Simulation summary

Crystal	Symmetry	Theory	Heat of formation [eV atom⁻¹]
ScAgF5	No. 71	r²SCAN	-2.9
Au4Sr3Si4	No. 71	r²SCAN	-0.6
Ba2SeF2	Fddd	r2SCAN+rVV10	-3.4
TiNa2KCl6	No. 1	r2SCAN+U+rVV10	-2.0
PtNi14Co	No. 38	r²SCAN	0.0
Ga4Pt3Pd	No. 146	r²SCAN	-0.7
InV4C3	No. 194	r²SCAN	-0.5
Cu2Mg3(PO4)3	C2/c	r²SCAN	-2.4